Calculated properties

the gas-phase dissociative ionization e⁻ + Mo(MeCp)(CO) → Mo(MeCp) + CO⁺ + 2 e⁻ | PBE0-D3(BJ)//ωB97X-D3(BJ) (remark: not checked against measurements; a ground state's spin is unsure) | 0 K thermochemical limit for the reaction 16.40 eV
CN adlayer on the Mo/N-terminated β-Mo2N(001) surface, surface cell area 1.08 nm² | RPBE//rev-vdW-DF2 (remark: not checked against measurements) | mean energy of formation per adspecies at a surface density of 0.9 nm⁻², relative to CH4(g), NH3(g) and H2(g) 1.82 eV | mean energy of formation per adspecies at a surface density of 1.9 nm⁻², relative to CH4(g), NH3(g) and H2(g) 1.88 eV | mean energy of formation per adspecies at a surface density of 3.7 nm⁻², relative to CH4(g), NH3(g) and H2(g) 1.96 eV | mean energy of formation per adspecies at a surface density of 5.6 nm⁻², relative to CH4(g), NH3(g) and H2(g) 2.18 eV | mean energy of formation per adspecies at a surface density of 7.4 nm⁻², relative to CH4(g), NH3(g) and H2(g) 2.54 eV | mean energy of formation per adspecies at a surface density of 8.3 nm⁻², relative to CH4(g), NH3(g) and H2(g) 2.67 eV
SiOCH, modeled as methylated amorphous SiO2 with 2.8 Si-CH3 and 1.4 OH per nm², reaction O-[C4H12NSi]* + Ru(dmpd)2 → O-Ru(dmpd)* + [C4H12NSi]dmpd (Ru(dmpd)2 = bis(2,4-dimethylpentadienyl)ruthenium) at a full inhibitor layer of bis(dimethylamino)dimethylsilane (bound by SiMe2(NMe2)2 + H* → SiC4H12N* + C2H7N; 0.7 per nm²), 1.45 nm² supercell | optB88-vdW//r2SCAN+rVV10 (remark: not checked against measurements; from a constrained structure, not a true saddle; one patch of a glass that a learned potential made; the slab may have a lower form) | apparent activation energy relative to the separated reactants 3.69 eV | barrier height measured from the adsorbed state 4.68 eV
GaMe3 adsorbed on bare bixbyite In2O3(111), molecularly adsorbed at 0.56 per nm² | r2SCAN+rVV10 (remark: at best metastable, as a reacted form is lower in r2SCAN+rVV10) | min. d(Ga–O), adsorbate Ga to surface O 2.02 Å | largest change in Ga-C bond length on adsorption 0.082 Å
Cl2 adsorbed on Si(100)-(2×1), with one F on each dimer atom, coverage 0.85 per nm², intact | HSE06-D3//r2SCAN+rVV10 (remark: not checked against measurements; at best metastable, as a reacted form is lower in r2SCAN+rVV10) | adsorbate binding energy Eb (more negative = stronger binding) -0.20 eV
NH(ads) layer on C49-TiSi2(021) (Si-term., a < c < b), surface cell area 1.36 nm² | r2SCAN+rVV10//rev-vdW-DF2 (remark: not checked against measurements; the surface itself rearranges) | average formation energy per adsorbed species at 14.7 per square nanometre, relative to NH3 and H2 in the gas phase -0.54 eV | average formation energy per adsorbed species at 15.5 per square nanometre, relative to NH3 and H2 in the gas phase -0.49 eV
single gas-phase pair of neutral Cr and Nb atoms, lowest of the calculated electronic states | scalar-relativistic r2SCAN | highest occupied molecular orbital energy at a separation of 0.6 Å -2.58 eV | highest occupied molecular orbital energy at a separation of 0.7 Å -2.92 eV | highest occupied molecular orbital energy at a separation of 0.8 Å -3.14 eV | highest occupied molecular orbital energy at a separation of 0.9 Å -3.04 eV | highest occupied molecular orbital energy at a separation of 1 Å -2.99 eV | highest occupied molecular orbital energy at a separation of 1.1 Å -3.00 eV
B4 zinc oxide, complex formed by a N substitutional on O and a N substitutional on O, charge -1, spin 1/2, about Cs symmetry, nucleus: Zn with 1 N at 1.94 Å and 3 O at 1.99 to 2.02 Å, 1.94 Å from the atom with the most spin, mean of 2 alike | PBEsol on HSE06 geometries (remark: the isotropic part lacks core polarization) | ⁶⁷Zn isotropic hyperfine interaction A_iso 4.78 MHz | ⁶⁷Zn dipolar hyperfine coupling T (A∥ = a_iso + 2T) 3.28 MHz
the reaction HCOOH* + Cl* → HCOO* + HCl* on Cu(111) | harmonic transition-state theory on RPBE//rev-vdW-DF2 | log10(kf/s⁻¹) at 200 °C, per site at unit coverages 7.4 | log10(kf/s⁻¹) at 300 °C, per site at unit coverages 8.4 | log10(kf/s⁻¹) at 400 °C, per site at unit coverages 9.1 | log10 of the reverse reaction rate per site in s⁻¹ at unit coverages and 300 °C 11.6
an isolated pair of neutral Ar and Au atoms, lowest electronic state found | scalar-relativistic r2SCAN | highest occupied molecular orbital energy at a separation of 1.3 Å -3.75 eV | highest occupied molecular orbital energy at a separation of 1.4 Å -3.84 eV | highest occupied molecular orbital energy at a separation of 1.5 Å -3.96 eV | highest occupied molecular orbital energy at a separation of 1.6 Å -4.11 eV | highest occupied molecular orbital energy at a separation of 1.8 Å -4.49 eV | highest occupied molecular orbital energy at a separation of 2 Å -4.89 eV
barium-doped Hf0.5Zr0.5O2, monoclinic P21/c polymorph, 6.25% cation-site substitution, 3.12% of O sites vacant as compensation, lattice-matched to the polar phase's (001) plane under -2% biaxial strain, own minimum-energy orientation, cation disorder from a single Hf15Zr15Ba2O62 SQS | r2SCAN+rVV10 (remark: not checked against measurements) | average clamped static dielectric constant 18.1 | static εzz at fixed strain, z along the film normal, the long axis along z and the twofold axis normal to z 16.4 | ⟨ε∞⟩ 4.75 | ε_min^S (static, smallest principal value) 15.6 | intermediate principal value of the clamped static dielectric tensor 19.2 | maximum principal value of the clamped static dielectric tensor (constant strain) 19.6
amorphous MoO3, OH coverage 4.1 nm⁻² (native MoOx model), MoO2Cl2 adsorbed on a full inhibitor layer of (dimethylamino)trimethylsilane (bound by SiMe3(NMe2) + H* → SiC3H9* + C2H7N; 2.7 per nm²), 1.46 nm² supercell, gas pressure 10 Pa | transition-state theory on r2SCAN+rVV10 (remark: not checked against measurements; a surface atom is drawn up, over an unknown barrier; one patch of a glass that a learned potential made; with estimated vibrations) | common logarithm of the fraction of sites occupied by the intact molecule at equilibrium at 400 °C, disregarding reactions -10.3